## hcp Cu, (11-20) slab, 7.7 Å thin film
DFT (PBEsol) results
density of states N(E) averaged over approximately E_F ± 0.2 eV: 0.354 states/eV per atom

## NbTiGe2 (space group Cmmm), (010) surface, 9.5 Å film
r2SCAN meta-GGA results
density of states N(E) averaged over approximately E_F ± 0.2 eV: 0.618 states/eV per atom

## HfZrC2 (space group #166), (11-20) slab, 4.9 Å thin film
DFT (PBEsol) results
density of states N(E) averaged over approximately E_F ± 0.2 eV: 0.479 states/eV per atom

## Si2CGe (space group #160), (11-20) slab, 7.1 Å thin film
revPBE+D3(BJ) results
density of states N(E) averaged over approximately E_F ± 0.2 eV: 0.194 states/eV per atom

## TiTaSiGe (space group Cm)
DFT (PBEsol) results
density of states N(E) averaged over approximately E_F ± 0.2 eV: 0.511 states/eV per atom
average Fermi velocity: 4.296 10⁵ m/s

## NiAs-type CrSb (space group P63/mmc), (10-10) surface, 13.7 Å film
WC results
density of states N(E) averaged over approximately E_F ± 0.2 eV: 0.509 states/eV per atom
spin polarization around the Fermi energy: 36.90 %
largest on-site spin moment: 2.947 μ_B

## B2 PdCu
DFT (PBE) results
remark: doubtful
density of states N(E) averaged over approximately E_F ± 0.2 eV: 0.675 states/eV per atom

## MnCo (space group #221), (110) slab, 7.9 Å thin film
DFT (PBEsol) results
density of states N(E) averaged over approximately E_F ± 0.2 eV: 1.212 states/eV per atom
spin polarization around the Fermi energy: 33.13 %
largest on-site spin moment: 3.050 μ_B

## CoNiGeSi (space group #26)
r2SCAN meta-GGA results
density of states N(E) averaged over approximately E_F ± 0.2 eV: 0.300 states/eV per atom

## Ag2CuSn (space group #31)
PW91 results
density of states N(E) averaged over approximately E_F ± 0.2 eV: 0.258 states/eV per atom

## TaMo3Se8 (space group #8), 2D form, 1-layer
vdW-DF-C09 results
density of states N(E) averaged over approximately E_F ± 0.2 eV: 0.388 states/eV per atom

## SnGe (space group #69)
r2SCAN+SOC results
density of states N(E) averaged over approximately E_F ± 0.2 eV: 0.351 states/eV per atom
average Fermi velocity: 9.348 10⁵ m/s

## MnFe (space group Pm-3m)
r2SCAN meta-GGA results
density of states N(E) averaged over approximately E_F ± 0.2 eV: 0.960 states/eV per atom
average Fermi velocity: 4.016 10⁵ m/s
spin polarization around the Fermi energy: 42.40 %
largest on-site spin moment: 2.105 μ_B

## hexagonal NbSi2, (0001) slab, 6.6 Å thin film
r2SCAN meta-GGA results
density of states N(E) averaged over approximately E_F ± 0.2 eV: 0.824 states/eV per atom

## MoAs (space group #194)
DFT-LDA results
density of states N(E) averaged over approximately E_F ± 0.2 eV: 0.486 states/eV per atom

## beta-H2CoO2, 2D form, 1-layer
rev-vdW-DF2 results
remark: doubtful: the average over energy may be far from the value at the Fermi level itself, and can even change the other way
density of states N(E) averaged over approximately E_F ± 0.2 eV: 0.855 states/eV per atom